Calculated properties

monoclinic BiSb3Se2Te4 [Cm], neutral Sb monovacancy (site 3 of 3), 30-atom supercell, referenced to the pure elements by SevenNet-l3i5+D3(BJ) (machine-learned potential) -> ΔEf 1.21 eV
beta-silicon nitride, neutral H interstitial, N-rich case, periodic cell with 28 atoms by PBE -> ΔEf 3.63 eV